Computed values

Task: estimate the PW91 result for RuIr [P-6m2, no. 187].
Answer: near-Fermi-level density of states (DOS, window half-width ≈ 0.2 eV) 0.871 states/eV per atom and Fermi-surface average of vF 5.593 10⁵ m/s

Task: estimate the DFT (PBE) result for the (001) surface of rock-salt InP [Fm-3m] (13.8 Å film).
Answer: near-Fermi-level density of states (DOS, window half-width ≈ 0.2 eV) 0.580 states/eV per atom